compound, system, theory, remark, harmonic wavenumber (intensity-weighted mean) [cm-1], harmonic wavenumber with D in place of H [cm-1]
α-cristobalite SiO2(101) with 4.9 single silanols per nm², "band of the C-C stretch of CH bonded to two C and Hf (the lower in wavenumber of 2 such; 2 modes per cell) at the reacting site after the step O-H* + HfCp2Me2 → O-Hf(C5H5)2Me* + CH4, 1.6 nm² cell", r2SCAN+rVV10, such values missed their lab check in r2SCAN+rVV10; the product may have lower forms, 1152, 1093